DFT results

formula, space group, functional, calculated band gap E_g [eV]
Sc2HfRu3, P4/mmm, WC, 0.0